With r2SCAN meta-GGA, we obtain for rhombohedral AlPt3O2 (R-3m) a crystal binding energy relative to isolated atoms of 5.79 eV atom⁻¹ and a DOS(EF) of 0.549 per eV per atom.

Calculations on LaAg5In2 (C2/m) with r2SCAN meta-GGA yield a crystal binding energy relative to isolated atoms of 3.13 eV atom⁻¹.

Calculations on orthorhombic CrFeTe5 (Pnnm) with r2SCAN+rVV10 yield a crystal binding energy relative to isolated atoms of 3.20 eV atom⁻¹.

Calculations on K3NaGe2Si2 (Pnma) with r2SCAN meta-GGA yield a crystal binding energy relative to isolated atoms of 2.77 eV atom⁻¹.